P on the Al site (P_Al) in 2H-aluminum nitride (charge 0, atom: Al with 5 N at 1.94 to 2.06 Å, 4.8 Å from the defect) was studied in PBEsol ΔSCF on r2SCAN geometries (remark: such values missed their lab check, which had only other elements), where its ΔEB(Al 2p) relative to the perfect crystal equals -0.40 eV.
Within PBEsol ΔSCF on HSE06 geometries, an Al atom (bonded to 3 O at 1.81 to 1.84 Å and 1 Hf at 2.90 Å; 1.6 Å from the defect's centre; 1.2 Å into the amorphous Al2O3 from the interface) at an O vacancy (charge 0; 0.5 Å into the amorphous Al2O3 from the interface) in a stack of amorphous HfO2 on amorphous Al2O3 (remark: atoms' shifts narrowly missed their lab check; one small model of the interface; the frozen core made Al's shifts 12% off in test molecules) is found to have an Al 2p core-level shift with respect to the mean binding energy in the interior of a-Al₂O₃ without the defect of -1.29 eV, an Al 2p initial-state shift with respect to the average binding energy in the interior of the amorphous Al₂O₃ without the defect of -0.59 eV and a final-state term in ΔEB(Al 2p), taking the interior mean of the defect-free amorphous Al₂O₃ as zero of -0.70 eV.
Within r2SCAN ΔSCF, the F–vacancy complex (F_O–V_O) in alpha-alumina (charge -1, atom: Al with 3 O at 1.96 to 2.12 Å and 1 Al at 2.46 Å, 1.2 Å from the defect) (remark: such values missed their lab check, which had only other elements) is found to have a ΔEB(Al 2p) relative to the perfect crystal of -2.78 eV, an Al 2p initial-state CLS vs. defect-free bulk of -1.89 eV and a ΔEB(Al 2p) due to final-state effects (vs. the pristine host) of -0.89 eV.
An Al atom (bonded to 4 O at 1.74 to 1.79 Å; 2.9 Å into the amorphous Al2O3 from the electrode's outer plane) in a stack of Pt(111)/amorphous Al₂O₃/Pt(111) stack was studied in r2SCAN ΔSCF (remark: atoms' shifts narrowly missed their lab check; one small model of the interface; the shift's zero is unsure by a few tenths of an eV; the frozen core made Al's shifts 12% off in test molecules), where its Al 2p CLS vs. mean BE in a-Al₂O₃ at 3–5.5 Å from the metal equals -0.36 eV.
An Al atom (bonded to 4 O at 1.71 to 1.85 Å; 2.7 Å from the defect's centre; 4.4 Å into the amorphous Al2O3 from the interface) at an O vacancy (charge +2; 5.2 Å into the amorphous Al2O3 from the interface) in a stack of all-amorphous ZrO₂-on-Al₂O₃ stack was studied in HSE06 ΔSCF (remark: atoms' shifts narrowly missed their lab check; one small model of the interface; includes a wider rearrangement of the stack; the frozen core made Al's shifts 12% off in test molecules), where its Al 2p core-level shift with respect to the mean binding energy in the interior of a-Al₂O₃ without the defect equals 1.27 eV.
Within r2SCAN ΔSCF, Al on Ga's site next to Si on Ga's site in InGaZnO4 in P2/m (Ga and Zn ordered in rows, charge +1, atom: Al with 4 O at 1.74 to 1.80 Å, part of the defect) (remark: such values missed their lab check, which had only other elements) is found to have a ΔEB(Al 2p) relative to Al_Ga (q = 0) of 0.03 eV, an initial-state contribution to the Al 2p core-level shift relative to substitutional Al on the Ga site in charge state 0 of -0.03 eV and an Al 2p XPS shift due to final-state effects (referenced to aluminum substituting for gallium in the 0 charge state) of 0.06 eV.
Within PBEsol ΔSCF on HSE06 geometries, an Al atom (bonded to 5 O at 1.76 to 2.09 Å; 0.3 Å into the amorphous In3GaZn2O8 from the interface) in a stack of all-amorphous Al₂O₃-on-In₃GaZn₂O₈ stack (remark: atoms' shifts narrowly missed their lab check; one small model of the interface; the frozen core made Al's shifts 12% off in test molecules; includes this model's interface dipole) is found to have an Al 2p chemical shift from the average binding energy in the bulk-like region of the amorphous Al₂O₃ of -0.40 eV, a ΔEB(Al 2p, initial state) relative to the amorphous Al₂O₃ interior mean of -0.20 eV and a ΔBE(Al 2p) from final-state screening (vs. a-Al₂O₃ interior average) of -0.20 eV.
An Al atom (bonded to 4 O at 1.72 to 1.77 Å; 5.5 Å into the amorphous Al2O3 from the interface) in a stack of all-amorphous Al₂O₃-on-InGaZnO₄ stack was studied in PBEsol ΔSCF on HSE06 geometries (remark: atoms' shifts narrowly missed their lab check; one small model of the interface; the frozen core made Al's shifts 12% off in test molecules), where its Al 2p chemical shift from the average binding energy in the bulk-like region of the amorphous Al₂O₃ equals -0.35 eV, its ΔEB(Al 2p, initial state) relative to the amorphous Al₂O₃ interior mean equals -0.44 eV and its ΔBE(Al 2p) from final-state screening (vs. a-Al₂O₃ interior average) equals 0.09 eV.
Within PBEsol ΔSCF on HSE06 geometries, an Al atom (bonded to 4 O at 1.77 to 1.89 Å; 1.5 Å into the amorphous Al2O3 from the interface at the C face (000-1) of 4H-SiC) in a stack of Al₂O₃/4H-SiC(0001) stack (remark: atoms' shifts narrowly missed their lab check; one small model of the interface; the frozen core made Al's shifts 12% off in test molecules) is found to have an Al 2p chemical shift from the average binding energy in the bulk-like region of the amorphous Al₂O₃ of 0.93 eV, a ΔEB(Al 2p, initial state) relative to the amorphous Al₂O₃ interior mean of 1.24 eV and a ΔBE(Al 2p) from final-state screening (vs. a-Al₂O₃ interior average) of -0.31 eV.
Within HSE06 ΔSCF, an Al atom (bonded to 3 O at 1.69 to 1.72 Å; 2.1 Å from the defect's centre; 4.6 Å into the amorphous Al2O3 from the interface at the Ga face (0001) of Al0.25Ga0.75N) at an O vacancy (charge +2; 4.8 Å into the amorphous Al2O3 from the interface at the Ga face (0001) of Al0.25Ga0.75N) in a stack of Al₀.₂₅Ga₀.₇₅N(0001)–Al₂O₃ interface structure (remark: atoms' shifts narrowly missed their lab check; one small model of the interface; the glass has partly ordered; includes a wider rearrangement of the stack; the frozen core made Al's shifts 12% off in test molecules; includes this model's interface dipole) is found to have a ΔBE(Al 2p) vs. the interior average of defect-free Al₀.₂₅Ga₀.₇₅N of 3.13 eV.
Within HSE06 ΔSCF, an Al atom (bonded to 6 O at 1.84 to 2.00 Å; 2.1 Å into the amorphous Al2O3 from the interface) in a stack of Al₂O₃-covered, indium-terminated InP(001) (remark: atoms' shifts narrowly missed their lab check; one small model of the interface; the frozen core made Al's shifts 12% off in test molecules) is found to have an Al 2p chemical shift from the average binding energy in the bulk-like region of the amorphous Al₂O₃ of -0.02 eV.
The Al–Si complex (Al_In–Si_In) in bixbyite indium oxide (charge +1, on the In site with 6 O at 2.18 Å and the In site with 6 O at 2.13 to 2.23 Å, atom: Al with 5 O at 1.84 to 1.96 Å, part of the defect) was studied in HSE06 ΔSCF on r2SCAN geometries (remark: such values missed their lab check, which had only other elements), where its ΔEB(Al 2p) relative to Al_In (q = 0) equals 0.15 eV.
An Al atom (bonded to 4 O at 1.74 to 1.79 Å; 3.5 Å from the defect's centre; 3.7 Å into the amorphous Al2O3 from the interface) at an O vacancy (charge +2; 5.4 Å into the amorphous Al2O3 from the interface) in a stack of amorphous Al₂O₃ film on a β-Ga₂O₃(2̄01) substrate was studied in HSE06 ΔSCF (remark: atoms' shifts narrowly missed their lab check; one small model of the interface; the glass has partly ordered; includes a wider rearrangement of the stack; atoms move off their sites; the frozen core made Al's shifts 12% off in test molecules), where its Al 2p core-level shift with respect to the mean binding energy in the interior of a-Al₂O₃ without the defect equals 0.53 eV.
Within PBEsol ΔSCF on HSE06 geometries, an Al atom (bonded to 5 O at 1.80 to 1.96 Å; 3.9 Å into the amorphous Al2O3 from the interface) in a stack of Al₂O₃ on (001) silicon (remark: atoms' shifts narrowly missed their lab check; one small model of the interface; the frozen core made Al's shifts 12% off in test molecules) is found to have an Al 2p chemical shift from the average binding energy in the bulk-like region of the amorphous Al₂O₃ of -0.20 eV, a ΔEB(Al 2p, initial state) relative to the amorphous Al₂O₃ interior mean of -0.13 eV and a ΔBE(Al 2p) from final-state screening (vs. a-Al₂O₃ interior average) of -0.07 eV.
The Al–vacancy complex (Al_Sn–V_O) in rutile tin dioxide (charge +1, atom: Al with 5 O at 1.77 to 1.92 Å, part of the defect) was studied in r2SCAN ΔSCF (remark: such values missed their lab check, which had only other elements), where its ΔEB(Al 2p) relative to Al_Sn (q = -1) equals 0.61 eV, its initial-state contribution to the Al 2p core-level shift relative to substitutional Al on the Sn site in charge state -1 equals 0.58 eV and its Al 2p XPS shift due to final-state effects (referenced to aluminum substituting for tin in the -1 charge state) equals 0.03 eV.
Within PBEsol ΔSCF on r2SCAN geometries, the Al–H complex (Al_Si–Hᵢ) in diamond cubic silicon (charge 0, atom: Al with 1 H at 1.70 Å and 4 Si at 2.38 to 3.07 Å, part of the defect) (remark: such values missed their lab check, which had only other elements; one k-point can split like atoms by about 0.3 eV) is found to have a ΔEB(Al 2p) relative to Al_Si (q = -1) of 1.03 eV.
An Al atom (bonded to 3 O at 1.77 to 1.78 Å and 1 Si at 2.39 Å; 1.6 Å from the defect's centre; 2.0 Å into the amorphous Al2O3 from the interface) at an O vacancy (charge 0; 0.6 Å into the amorphous Al2O3 from the interface) in a stack of all-amorphous Al₂O₃-on-SiO₂ stack was studied in HSE06 ΔSCF (remark: atoms' shifts narrowly missed their lab check; one small model of the interface; the frozen core made Al's shifts 12% off in test molecules), where its Al 2p core-level shift with respect to the mean binding energy in the interior of a-Al₂O₃ without the defect equals -0.98 eV.
Within PBEsol ΔSCF on r2SCAN geometries, the Al–H complex (Al_Ga–Hᵢ) in wurtzite gallium nitride in P6₃mc (charge -1, atom: Al with 1 H at 1.76 Å and 4 N at 1.92 to 1.99 Å, part of the defect) (remark: such values missed their lab check, which had only other elements) is found to have a ΔEB(Al 2p) relative to Al_Ga (q = 0) of -0.64 eV.
Within PBEsol ΔSCF on r2SCAN geometries, an Al atom (bonded to 1 O at 1.83 Å and 6 Ti at 2.71 to 3.16 Å; in the electrode's outer plane) in a stack of HfO₂ (amorphous) contacted on both sides by Ti₃AlC(001) (remark: atoms' shifts narrowly missed their lab check; one small model of the interface; the stack's own moments are left out; the frozen core made Al's shifts 12% off in test molecules) is found to have an Al 2p chemical shift from the mean binding energy in the electrode interior of 0.47 eV, an Al 2p XPS shift (initial-state part, referenced to the average peak position inside the electrode) of 0.37 eV and a final-state relaxation contribution to the Al 2p binding-energy shift with respect to the average line inside the electrode of 0.10 eV.
Within PBEsol ΔSCF on HSE06 geometries, an Al atom (bonded to 2 N at 1.79 to 1.85 Å and 3 O at 1.82 to 1.99 Å; 1.3 Å into the amorphous Al2O3 from the interface) in a stack of all-amorphous Al₂O₃-on-Si₃N₄ stack (remark: atoms' shifts narrowly missed their lab check; one small model of the interface; the frozen core made Al's shifts 12% off in test molecules) is found to have an Al 2p chemical shift from the average binding energy in the bulk-like region of the amorphous Al₂O₃ of -0.85 eV, a ΔEB(Al 2p, initial state) relative to the amorphous Al₂O₃ interior mean of -0.51 eV and a ΔBE(Al 2p) from final-state screening (vs. a-Al₂O₃ interior average) of -0.34 eV.
Within PBEsol ΔSCF on HSE06 geometries, an Al atom (bonded to 3 O at 1.81 to 1.85 Å and 1 As at 2.43 Å; 1.1 Å into the amorphous Al2O3 from the interface) in a stack of Al₂O₃-covered, arsenic-terminated In₀.₅Ga₀.₅As(001) (remark: atoms' shifts narrowly missed their lab check; one small model of the interface; the alloy is an ordered stand-in; the frozen core made Al's shifts 12% off in test molecules) is found to have an Al 2p chemical shift from the average binding energy in the bulk-like region of the amorphous Al₂O₃ of -1.10 eV, a ΔEB(Al 2p, initial state) relative to the amorphous Al₂O₃ interior mean of -0.31 eV and a ΔBE(Al 2p) from final-state screening (vs. a-Al₂O₃ interior average) of -0.79 eV.
Within PBEsol ΔSCF on HSE06 geometries, an Al atom (bonded to 6 O at 1.92 to 2.01 Å; 1.0 Å into the amorphous Al2O3 from the interface) in a stack of orthorhombic Hf₀.₅Zr₀.₅O₂(100) slab supported on non-crystalline Al₂O₃ (remark: atoms' shifts narrowly missed their lab check; one small model of the interface; the alloy is an ordered stand-in; the frozen core made Al's shifts 12% off in test molecules) is found to have an Al 2p chemical shift from the average binding energy in the bulk-like region of the amorphous Al₂O₃ of 0.18 eV, a ΔEB(Al 2p, initial state) relative to the amorphous Al₂O₃ interior mean of 0.46 eV and a ΔBE(Al 2p) from final-state screening (vs. a-Al₂O₃ interior average) of -0.28 eV.
An Al atom (bonded to 4 O at 1.77 to 1.89 Å; 1.3 Å from the defect's centre; 2.1 Å into the amorphous Al2O3 from the interface) at an O vacancy with added 2 H (charge +2; 1.4 Å into the amorphous Al2O3 from the interface) in a stack of amorphous Al2O3 on amorphous InGaZn4O7 was studied in r2SCAN ΔSCF on HSE06 geometries (remark: atoms' shifts narrowly missed their lab check; one small model of the interface; includes a wider rearrangement of the stack; the frozen core made Al's shifts 12% off in test molecules), where its Al 2p core-level shift with respect to the mean binding energy in the interior of a-Al₂O₃ without the defect equals 1.07 eV.
The Al–vacancy complex (Al_Si–V_O) in low quartz (silica) (charge +1, atom: Al with 3 O at 1.65 to 1.68 Å, part of the defect) was studied in HSE06 ΔSCF on r2SCAN geometries (remark: such values missed their lab check, which had only other elements; an unsure alignment), where its ΔEB(Al 2p) relative to Al_Si (q = -1) equals 3.19 eV.